First-principles data

CH$_3$CNHCH$_2$(ads) → CH$_3$CNHCH(ads) + H(ads) on CoSi$_2$(110) with mixed Co/Si termination / RPBE//rev-vdW-DF2 / intrinsic activation energy of the surface step, from the adsorbed reactant: 0.74 eV